Simulation summary

## Y2ZnIn, film with its surfaces parallel to the (110) planes, around 10 angstroms thick, outermost indium swapped out for aluminum
PBEsol results
work function: 3.6 eV